HSE06 gives NbScCaBaO6 [#146] (on the lattice of BaSrScNbO6) an electron effective mass of 1.11 m_e.
BEEF-vdW predicts that BiPtTb [#216] (on the lattice of TbPtSb) has a magnetic moment of 1.97 μB/atom.
HSE03 predicts that AlCo3WTi2Ge2 [#6] has a theoretical band gap of 0.00 eV.
revPBE0 gives LiGdS2 [#166] a theoretical band gap of 3.15 eV.
PBEsol predicts that Ni2Fe2Co3Mn [#115] (remark: not the ground state) has a volume of 10.6 Å³/atom.
HSE06 predicts that LiNa4I5 [#166] (-2% biaxial strain in the (11-20) plane) has a theoretical smallest direct gap of 4.674 eV, an energy relative to the unstrained cell of 2.290 meV/atom and a mean in-plane stress, positive in tension of -0.638 GPa.
HSE06 gives V2Re2S3Te5 [P3m1] (remark: doubtful) a largest spin moment on one atom of 1.570 μB.
r2SCAN gives Al5NiCoRu3 [#99] (at 4 GPa) a volume of 12.4 Å³/atom.